{"compound": "InGaZnO₄ (amorphous, low density, 5.24 g/cm³)", "system": "In atom (bonded to 5 O; 2.53 Å from the defect) at an O vacancy holding one H (charge -1; as H on metal; the missing O was bonded to 2 In and 1 Ga; nearest metals In at 1.6 Å, In at 2.0 Å, In at 2.9 Å, In at 3.5 Å and Ga at 3.5 Å)", "method": "DFT (r2SCAN)", "remark": "not checked against measurements; a learned potential made the glass; metals trap two of the electrons, and in HSE06 such forms are almost never as stable as charge +1; without the cell's charged background, about 0.2 eV higher per unit of positive charge; with the core hole its sign may differ", "initial-state In 1s core-level shift (CLS) from the mean In binding energy in the defect-free film [eV]": -0.08, "initial-state indium 1s core-electron binding energy minus that of the same atom without the defect [eV]": -0.01}